DFT results

hexagonal ZrMoSi in No. 189
functional: optPBE-vdW
remark: doubtful: it includes the strain energy of another functional's geometry
formation energy per atom: -0.59 eV atom⁻¹

hexagonal Ti4AlGeC2 in No. 187
functional: PET-OMat-S (machine-learned potential)
formation energy per atom: -0.79 eV atom⁻¹

Y4BiTe3 in P2/c
functional: DFT (PBEsol)
formation energy per atom: -1.28 eV atom⁻¹

trigonal Cd3HfRh8 in No. 156
functional: MACE-MPA-0 (machine-learned potential)
formation energy per atom: -0.20 eV atom⁻¹

monoclinic NbWSe4 in No. 6
functional: rVV10
formation energy per atom: -0.62 eV atom⁻¹

tetragonal HfNi5As in No. 123
functional: DFT (PBEsol)
formation energy per atom: -0.40 eV atom⁻¹

tetragonal Cs2MoOBr5 in No. 107
functional: DFT (PBEsol)
formation energy per atom: -1.50 eV atom⁻¹

monoclinic Zn2InAl3O8 in No. 8
functional: DFT (r2SCAN)
formation energy per atom: -2.56 eV atom⁻¹

trigonal TiPt2S2Se4 in No. 164
functional: DFT-LDA
remark: doubtful: it includes the strain energy of another functional's geometry
formation energy per atom: -0.70 eV atom⁻¹

rhombohedral Zn7Se6Te in No. 160
functional: SevenNet-l3i5 (machine-learned potential)
formation energy per atom: -0.67 eV atom⁻¹

rhombohedral Nb8CuNi3In12 in No. 166
functional: PET-OMat-S (machine-learned potential)
formation energy per atom: 0.14 eV atom⁻¹

monoclinic Sb2InSe4Cl in No. 12
functional: PET-OMat-S (machine-learned potential)
remark: doubtful: it relaxed to a cell whose proportions differ from the given one's by over 8%
formation energy per atom: -0.46 eV atom⁻¹

tetragonal Hf5Zn in No. 123
functional: DFT (PBEsol)
formation energy per atom: -0.05 eV atom⁻¹

rhombohedral CdAg4As2 in No. 166
functional: DFT-LDA
formation energy per atom: 0.09 eV atom⁻¹

orthorhombic In2Ga2Se3S in No. 42
functional: DFT (r2SCAN)
formation energy per atom: -0.60 eV atom⁻¹

tetragonal ZrNi4Au4 in No. 139
functional: DFT (PBEsol)
formation energy per atom: -0.14 eV atom⁻¹

Hg7Se6Te in R3m
functional: DFT (r2SCAN)
formation energy per atom: -0.23 eV atom⁻¹

trigonal BaSnV2O8 in No. 164
functional: DFT (PBEsol)
formation energy per atom: -2.46 eV atom⁻¹

tetragonal InSc2CSn in No. 123
functional: AM05
remark: doubtful: it includes the strain energy of another functional's geometry
formation energy per atom: -0.34 eV atom⁻¹

triclinic Al5GaSb5As in No. 1
functional: PET-OMAD-S+D3(BJ) (machine-learned potential)
formation energy per atom: -0.08 eV atom⁻¹

tetragonal CaCo2Sn2 in No. 139
functional: DFT-LDA
remark: doubtful: it includes the strain energy of another functional's geometry
formation energy per atom: -0.25 eV atom⁻¹

LaPtPdIn in P63mc
functional: DFT (PBEsol)
formation energy per atom: -0.85 eV atom⁻¹

orthorhombic Pb2CdSnSe4 in No. 65
functional: optB88-vdW
remark: doubtful: it includes the strain energy of another functional's geometry
formation energy per atom: -0.58 eV atom⁻¹

η-AuSn4 in No. 68, orthorhombic Ccce starting geometry
functional: PET-MAD-S 1.6 (machine-learned potential)
formation energy per atom: 0.03 eV atom⁻¹
measured: AuSn4 (phase not stated): formation enthalpy = -9.25 kcal/mol, or -0.0802 eV/atom (298.15 K)